Simulation summary

Formula; Case; Functional; Remark; Result
scission of the Si-O bond of Si(CH₂Cl)(CH₃)₂-OSiH₃ by water in aqueous medium, with Si(CH₂Cl)(CH₃)₂-OSiH₃ a cluster model of a silylated oxide or low-k film; 3 further explicit waters, in pure water, an alternative to the lowest path found, associative path; ωB97M-V/SMD//B3LYP-D4; this method missed its lab check; Gibbs free energy barrier at 25 °C (largest rise from the reactants or any preceding minimum) 137.0 kJ mol⁻¹
reaction of HCl with Zn(OH)(H₂O)₂–SH (model compound for ZnS) that cleaves the Zn–S linkage in aqueous solution; 3 further explicit waters, etchant at 1 mol/L, its parts already together, a path on which the metal first binds the new group; r²SCAN-D4/SMD//B3LYP-D4; "this method missed its lab check; the metal has fewer neighbors than in many solids, so may react far more easily than its film; the metal may hold too few waters; ωB97M-V's barriers on metals are below measured ones"; "Gibbs free energy barrier at 25 °C (largest rise from the reactants or any preceding minimum) 63.4 kJ mol⁻¹; log10 of the per-bond transition state theory rate in s⁻¹ at 25 °C with 1 M preformed etchant complex 1.7"
Si-H bond oxidation by H₂O₂ together with F⁻ in water, with the Si(SiH₃)F₂-H cluster representing silicon; 3 further explicit waters, etchant at 1 mol/L, its parts already together, multistep oxidation; PBE0-D3(BJ)/SMD//B3LYP-D4; this method missed its lab check; "maximum Gibbs energy rise from the reactants or any on- or off-path minimum to a later transition state at 25 °C 58.4 kJ mol⁻¹; log10 of the per-bond transition state theory rate in s⁻¹ at 25 °C with 1 M preformed etchant complex 2.6"
peroxyacetic acid/HF oxidation of the Si-Si bond in the silicon cluster model Si(SiH₃)₂F-SiH₃, in water; 3 further explicit waters, etchant at 1 mol/L, its parts already together, multistep oxidation; LC-ωPBE-D3(BJ)/SMD//B3LYP-D4; this method missed its lab check; "Gibbs free energy barrier at 25 °C (largest rise from the reactants or any preceding minimum) 99.7 kJ mol⁻¹; log10 of the per-bond transition state theory rate in s⁻¹ at 25 °C with 1 M preformed etchant complex -4.7"